Relaxed structures from a DFT study of atomic H adsorbed on Ru/Si-terminated CsCl-type RuSi(110) precovered with 13.4 O per nm²

They can include metastable forms and reference structures, such as a clean host or a free molecule. Learned potentials proposed many of the starting structures, and made any amorphous part.

A slab (HO13Ru32Si32), relaxed in rev-vdW-DF2 with the first 32 atoms held:
78
Lattice="10.1525 0 0 -3.3842 9.5719 0 0 0 22.5" pbc="T T F"
Ru 0.846 1.196 6
Si 3.384 1.196 6
Ru 5.922 1.196 6
Si 8.46 1.196 6
Si 0 3.59 6
Ru 2.538 3.59 6
Si 5.076 3.59 6
Ru 7.614 3.59 6
Ru -0.846 5.982 6
Si 1.692 5.982 6
Ru 4.23 5.982 6
Si 6.768 5.982 6
Si -1.692 8.375 6
Ru 0.846 8.375 6
Si 3.384 8.375 6
Ru 5.922 8.375 6
Si 0 0 8.072
Ru 2.538 0 8.072
Si 5.076 0 8.072
Ru 7.614 0 8.072
Ru -0.846 2.393 8.072
Si 1.692 2.393 8.072
Ru 4.23 2.393 8.072
Si 6.768 2.393 8.072
Si -1.692 4.786 8.072
Ru 0.846 4.786 8.072
Si 3.384 4.786 8.072
Ru 5.922 4.786 8.072
Ru -2.538 7.179 8.072
Si 0 7.179 8.072
Ru 2.538 7.179 8.072
Si 5.076 7.179 8.072
Ru 0.833 1.166 9.992
Ru 2.529 3.578 9.99
Ru 4.255 5.958 10.027
Ru 5.917 8.352 9.991
Si 3.358 1.226 10.128
Ru 5.887 1.155 10.068
Si 8.511 1.25 10.124
Ru 7.59 3.541 10.092
Si 0.049 3.649 10.086
Ru -0.9 5.982 10.119
Si 1.775 6.018 10.135
Si 6.792 6.027 10.093
Ru 0.807 8.34 10.088
Si -1.695 8.413 10.107
Si 3.441 8.445 10.177
Si 5.103 3.619 10.283
H 3.921 6.191 11.747
Ru 7.871 0.129 12.045
Ru 4.101 2.298 12.097
Ru -0.629 2.448 12.083
Ru 1.054 4.946 12.091
Ru 6.075 5.075 12.097
Ru -2.554 7.408 12.121
Ru 2.718 7.36 12.128
Ru 2.529 0.183 12.155
Si 5.705 0.69 12.608
Si 7.353 3.117 12.627
Si -1.163 5.569 12.654
Si 0.428 7.895 12.677
O 1.097 3.06 12.88
O 4.292 4.188 13.023
O -2.499 9.091 13.204
O 6.033 6.756 13.275
O 1.686 8.866 13.44
O 6.471 1.965 13.525
O 8.09 4.425 13.55
Si 4.663 7.635 13.565
Si 9.872 0.615 13.718
Si 3.026 5.024 13.717
O -0.322 6.72 13.659
O 2.999 1.48 13.762
Si 1.795 2.485 14.266
O 5.277 9.079 14.291
O 3.71 6.451 14.392
O 0.58 1.519 14.883
O 2.434 3.89 14.872

A slab (HO13Ru32Si32), relaxed in rev-vdW-DF2 with the first 32 atoms held:
78
Lattice="10.1525 0 0 -3.3842 9.5719 0 0 0 22.5" pbc="T T F"
Ru 0.846 1.196 6
Si 3.384 1.196 6
Ru 5.922 1.196 6
Si 8.46 1.196 6
Si 0 3.59 6
Ru 2.538 3.59 6
Si 5.076 3.59 6
Ru 7.614 3.59 6
Ru -0.846 5.982 6
Si 1.692 5.982 6
Ru 4.23 5.982 6
Si 6.768 5.982 6
Si -1.692 8.375 6
Ru 0.846 8.375 6
Si 3.384 8.375 6
Ru 5.922 8.375 6
Si 0 0 8.072
Ru 2.538 0 8.072
Si 5.076 0 8.072
Ru 7.614 0 8.072
Ru -0.846 2.393 8.072
Si 1.692 2.393 8.072
Ru 4.23 2.393 8.072
Si 6.768 2.393 8.072
Si -1.692 4.786 8.072
Ru 0.846 4.786 8.072
Si 3.384 4.786 8.072
Ru 5.922 4.786 8.072
Ru -2.538 7.179 8.072
Si 0 7.179 8.072
Ru 2.538 7.179 8.072
Si 5.076 7.179 8.072
Ru 0.806 1.176 10.033
Ru 5.91 1.2 10.012
Ru 7.592 3.582 10.042
Ru -0.823 5.974 10.012
Ru 4.236 6.019 10.005
Ru 0.882 8.356 10.037
Ru 5.898 8.361 10.037
Si 3.372 1.161 10.134
Si 8.415 1.215 10.106
Si -0.041 3.537 10.112
Ru 2.567 3.598 10.083
Si 3.363 8.384 10.087
Si 5.101 3.595 10.233
Si 6.824 5.935 10.181
Si -1.65 8.349 10.156
Si 1.707 5.976 10.25
Ru 7.591 0.027 12.04
Ru 0.65 4.629 12.024
Ru -2.505 7.227 12.042
Ru 2.51 0.095 12.138
Ru 9.217 2.326 12.085
Ru 5.727 4.984 12.133
Ru 4.242 2.296 12.197
Ru 2.814 7.279 12.225
Si 5.307 7.405 12.224
Si 2.856 4.109 12.57
Si 0.202 0.188 12.766
O 2.504 9.026 12.821
O 3.668 5.472 13.006
O 0.961 6.545 12.994
O -0.992 4.085 13.11
O 7.567 1.721 13.15
Si 7.85 5.065 13.257
Si -0.252 7.6 13.415
O 6.092 8.448 13.46
Si 6.16 2.46 13.644
H 4.288 3.162 13.579
Si 1.894 1.839 13.842
O 1.794 3.516 13.773
O -1.513 6.477 13.942
O 0.296 1.342 14.027
O 6.738 4.025 14.119
Si 4.138 0.644 14.247
O 0.472 8.585 14.574
O 5.56 1.374 14.791
O 2.884 1.408 15.082

A slab (HO13Ru32Si32), relaxed in rev-vdW-DF2 with the first 32 atoms held:
78
Lattice="10.1525 0 0 -3.3842 9.5719 0 0 0 22.5" pbc="T T F"
Ru 0.846 1.196 6
Si 3.384 1.196 6
Ru 5.922 1.196 6
Si 8.46 1.196 6
Si 0 3.59 6
Ru 2.538 3.59 6
Si 5.076 3.59 6
Ru 7.614 3.59 6
Ru -0.846 5.982 6
Si 1.692 5.982 6
Ru 4.23 5.982 6
Si 6.768 5.982 6
Si -1.692 8.375 6
Ru 0.846 8.375 6
Si 3.384 8.375 6
Ru 5.922 8.375 6
Si 0 0 8.072
Ru 2.538 0 8.072
Si 5.076 0 8.072
Ru 7.614 0 8.072
Ru -0.846 2.393 8.072
Si 1.692 2.393 8.072
Ru 4.23 2.393 8.072
Si 6.768 2.393 8.072
Si -1.692 4.786 8.072
Ru 0.846 4.786 8.072
Si 3.384 4.786 8.072
Ru 5.922 4.786 8.072
Ru -2.538 7.179 8.072
Si 0 7.179 8.072
Ru 2.538 7.179 8.072
Si 5.076 7.179 8.072
Ru 2.549 3.599 10.002
Si 1.655 5.996 10.043
Ru 4.265 5.984 9.975
Ru 5.945 8.385 9.995
Si 8.39 1.113 10.143
Ru 0.852 1.204 10.054
Si 3.326 1.194 10.136
Ru 5.902 1.222 10.088
Si 5.017 3.55 10.114
Ru 7.615 3.641 10.118
Ru -0.848 6.002 10.108
Si 6.732 5.979 10.08
Si 3.333 8.288 10.138
Si -1.747 8.358 10.128
Ru 0.84 8.408 10.088
Si -0.053 3.539 10.259
H 0.46 1.286 11.822
Ru 2.569 6.913 12.045
Ru 4.171 9.301 12.02
Ru 5.682 4.708 12.103
Ru 1.277 4.771 12.086
Ru 7.445 7.065 12.079
Ru -0.943 9.44 12.127
Ru 9.104 1.983 12.175
Ru 4.098 2.316 12.159
Si 7.841 4.028 12.594
Si 6.241 1.509 12.683
Si -0.453 6.291 12.654
Si 1.261 8.679 12.787
O 0.357 3.267 13.205
O 5.847 6.452 13.156
O -2.559 8.78 13.179
O 2.562 1.61 13.275
O 4.334 3.965 13.368
O 7.289 2.628 13.492
O -1.513 5.215 13.493
Si 4.452 7.303 13.562
O 0.13 7.622 13.589
Si 9.76 0.251 13.704
O 5.393 0.36 13.677
Si 2.931 4.782 13.884
Si 1.398 2.428 14.155
O 5.184 8.715 14.25
O 3.631 6.183 14.559
O 0.483 1.205 14.824
O 2.261 3.621 14.937

A slab (O13Ru32Si32), relaxed in rev-vdW-DF2 with the first 32 atoms held:
77
Lattice="10.1525 0 0 -3.3842 9.5719 0 0 0 22.5" pbc="T T F"
Ru 0.846 1.196 6
Si 3.384 1.196 6
Ru 5.922 1.196 6
Si 8.46 1.196 6
Si 0 3.59 6
Ru 2.538 3.59 6
Si 5.076 3.59 6
Ru 7.614 3.59 6
Ru -0.846 5.982 6
Si 1.692 5.982 6
Ru 4.23 5.982 6
Si 6.768 5.982 6
Si -1.692 8.375 6
Ru 0.846 8.375 6
Si 3.384 8.375 6
Ru 5.922 8.375 6
Si 0 0 8.072
Ru 2.538 0 8.072
Si 5.076 0 8.072
Ru 7.614 0 8.072
Ru -0.846 2.393 8.072
Si 1.692 2.393 8.072
Ru 4.23 2.393 8.072
Si 6.768 2.393 8.072
Si -1.692 4.786 8.072
Ru 0.846 4.786 8.072
Si 3.384 4.786 8.072
Ru 5.922 4.786 8.072
Ru -2.538 7.179 8.072
Si 0 7.179 8.072
Ru 2.538 7.179 8.072
Si 5.076 7.179 8.072
Ru 2.546 3.602 9.996
Si 1.657 5.998 10.038
Ru 4.267 5.984 9.98
Ru 5.949 8.382 10.004
Si 8.411 1.095 10.123
Ru 0.845 1.228 10.052
Si 3.316 1.19 10.134
Ru 5.907 1.222 10.082
Si 5.019 3.552 10.113
Ru 7.601 3.647 10.104
Ru -0.846 6 10.103
Si 6.735 5.968 10.088
Si 3.341 8.306 10.137
Si -1.744 8.373 10.125
Ru 0.842 8.408 10.088
Si -0.069 3.518 10.276
Ru 2.572 6.929 12.029
Ru 4.152 9.335 12.037
Ru 9.079 2.027 12.114
Ru 4.096 2.31 12.145
Ru 5.699 4.701 12.102
Ru 1.274 4.775 12.074
Ru 7.459 7.068 12.078
Ru -0.943 9.451 12.125
Si 7.854 3.987 12.641
Si 6.249 1.56 12.727
Si -0.45 6.287 12.663
Si 1.248 8.689 12.781
O 0.389 3.214 13.12
O 5.857 6.451 13.15
O -2.55 8.792 13.159
O 2.577 1.594 13.272
O 4.309 3.977 13.335
O -1.503 5.21 13.505
Si 4.468 7.314 13.543
Si 9.753 0.267 13.648
O 7.142 2.724 13.617
O 0.181 7.583 13.606
O 5.406 0.356 13.67
Si 2.915 4.79 13.864
Si 1.4 2.412 14.129
O 5.196 8.719 14.232
O 3.617 6.197 14.524
O 0.468 1.208 14.794
O 2.24 3.622 14.91
